DFT results

transition-state theory on HSE06-D3(BJ)//r²SCAN+rVV10 with a CCSD(T) cluster correction run on Si(100)-(2×1), with one NH2 and one H on each dimer, and every NH2 on the same side of the row, reaction N-H* + GaMe3 → N-GaMe2* + CH4 (first ligand exchange), 1.18 nm² cell (remark: r2SCAN+rVV10 missed its lab check on barriers) finished: lg(r/s⁻¹) per vacant site for reaction from the gas phase at 100 °C and 1 Torr = -5.2, lg(r/s⁻¹) per vacant site for reaction from the gas phase at 200 °C and 1 Torr = -4.1, lg(r/s⁻¹) per vacant site for reaction from the gas phase at 300 °C and 1 Torr = -3.3, lg(r/s⁻¹) per vacant site for reaction from the gas phase at 400 °C and 1 Torr = -2.8, base-10 log of the elementary-step rate constant, in s⁻¹, from the adsorbed initial state at 100 °C = -4.3, base-10 log of the elementary-step rate constant, in s⁻¹, from the adsorbed initial state at 200 °C = -0.4
transition-state theory on ωB97M-V//r²SCAN+rVV10 with a CCSD(T) cluster correction run on OH-terminated α-quartz SiO2(0001) (9.7 geminal silanols/nm²), etch step (*O)2SiF2 + HCOOH(g) → (*O)SiF2(OCHO) + *OH (HCOOH breaking the Si-O back bond), lateral cell area of 1.44 nm² (remark: r2SCAN+rVV10 missed its lab check on barriers) finished: lg(r/s⁻¹) per free surface site at 25 °C, starting from the gas at a pressure of 1 Torr = -21.9, lg(r/s⁻¹) per free surface site at 250 °C, starting from the gas at a pressure of 1 Torr = -12.8, lg(r/s⁻¹) per free surface site at 600 °C, starting from the gas at a pressure of 1 Torr = -7.8, log10 of the kinetic constant in s⁻¹ for the adsorbed molecule passing over the barrier at 25 °C = -20.5, log10 of the kinetic constant in s⁻¹ for the adsorbed molecule passing over the barrier at 250 °C = -6.9, log10 of the kinetic constant in s⁻¹ for the adsorbed molecule passing over the barrier at 600 °C = 0.4